We ran ωB97X-D3(BJ) on gaseous AlMeBr2⁺ (doublet, cation of: dibromo(methyl)aluminium) and found that its Hirshfeld charge on the Al atom is 0.67 e, its Hirshfeld charge on the methyl ligand is 0.01 e, its Hirshfeld charge on each Br atom is 0.16 e, its Hirshfeld spin population on the Al atom is 0.01, its Hirshfeld spin population on the methyl ligand is 0.00 and its Hirshfeld spin population on each Br atom is 0.49.

When 4H-SiC (space group P6₃mc) with 0.781% of the Si atoms replaced by B (3.8×10²⁰ cm⁻³) (neutral impurity under periodic boundary conditions, hexagonal-layer site surrounded by 4 C, site-symmetry group 3m, cell held at the undoped r2SCAN lattice, without spin-orbit coupling) is calculated with LAK on r2SCAN geometries (remark: not checked against measurements; another form is close in energy, and other methods may prefer it), the band velocity relative to the undoped band's (corrected for the array's band folding, at the Fermi surface) is 1.02, the spectral weight kept by the unfolded band (at the Fermi surface) is 72 %, the share of the band on B (at the Fermi surface) is 1.4 % and the share of the band on the replaced atom before doping (at the Fermi surface) is 0.2 %.

We ran ωB97X-D3(BJ) on the post-reactive complex for MoF5 + Si2H6 → MoHF4 + SiH3SiH2F (ligand exchange, gas phase) (doublet state) and found that its entropy at 298 K and 1 bar relative to the separated reactants is -145.4 J/(mol K), its total Hirshfeld charge on the first reactant's atoms is -0.15 e and its net spin population on the first reactant's atoms is 0.99.

We ran r²SCAN on an extra Ga atom in OSG (SiCOH) with a methyl group on every Si (q = +2, midgap Fermi level, mean over the most stable site in each supercell) (remark: not checked against measurements; the glass is a bond-switching model) and found that its solution energy (against bulk Ga) is 5.22 eV and its solution energy (against a free Ga atom) is 2.38 eV.